Calculated properties

- PbBAsO5 (space group P31): DFT-r2SCAN net moment 0.00 μB/atom
- orthorhombic NbAgK2S4 (space group Fddd, orthorhombic): r2SCAN+rVV10 density 3.15 g/cm³, energy above competing phases -4 meV/atom, cohesive energy 4.16 eV/atom
- orthorhombic Be3Zn2O5 (space group Cmc21, orthorhombic), In_Be: the study of a defect in HSE06 (with r2SCAN+rVV10's lattice and size correction) In's donor level below the conduction-band bottom, by HSE06 0.65 eV, defect's acceptor level by HSE06, above the valence-band top 4.73 eV, defect's deepest level by HSE06, from the nearer band edge 0.65 eV
- orthorhombic RuP (space group Pnma, orthorhombic), NM calculation: DFT-r2SCAN computed band gap 0.00 eV
- (11-2)-oriented monoclinic In3Rh7 surface (space group C2/m, monoclinic): PET-MAD adsorption energy of whole CH4 by a learned potential, which relaxed the structures -0.13 eV
- orthorhombic SnAl2Se4 (space group Cccm, orthorhombic): r2SCAN+rVV10 density 4.56 g/cm³, energy above competing phases 26 meV/atom, cohesive energy 3.93 eV/atom
- tetragonal Ca2AsN (space group I4/mmm, tetragonal): DFT-r2SCAN net moment 0.00 μB/atom
- (0001)-oriented trigonal Ti4GaO3 surface (space group P-3m1, trigonal): DFT-r2SCAN surface energy 0.12 J/m2
- Ra2Bi2O7 (space group Imma): r2SCAN+rVV10 shear modulus 53 GPa, Young's modulus 138 GPa
- cubic Sn2TlCsO3 (space group P213, cubic): DFT-r2SCAN volume 26.1 Å³/atom
- KLa2Te3 (space group P-3m1): DFT-r2SCAN energy of formation -1.78 eV/atom
- (0001)-oriented hexagonal Cu2SrSi surface (space group P63/mmc, hexagonal): DFT-r2SCAN work function 2.69 eV